- La4BiSbS4 (space group P4/mmm): MACE-MPA-0 (machine-learned potential) (remark: without LO-TO splitting) highest zone-center phonon frequency 280 cm⁻¹
- holmium monoselenide (HoSe) (space group I4/mmm): GGA-PBEsol (remark: doubtful: the result may have an error that comes from the set-up or the analysis) shortest distance from Ho to its first shell of neighbours 2.865 Å
- BaPbSeTe (space group R3m): GGA-PBEsol computed band gap 1.50 eV
- antifluorite dimagnesium carbide, under uniaxial strain of +1% in the [111] direction: PET-OMat-S (machine-learned potential) volume 13.6 Å³ per atom
- C$_{14}$H$_{22}$CuN$_{4}$ (space group P$\bar{1}$): SOGGA11 largest spin moment on one atom 0.565 μB
- In$_{2}$CuMnS$_{4}$ (space group Pmm2): MACE-MPA-0 (machine-learned potential) volume 23.2 Å³ per atom
- Ca2FeBiO6 (space group C2/m): LAK (remark: not the ground state) net magnetic moment 0.50 μB per atom
- CdI2-type titanium ditelluride: LDA (VWN) density of states within about 0.2 eV of the Fermi level 0.515 states/eV per atom, mean Fermi velocity 3.978 10⁵ m/s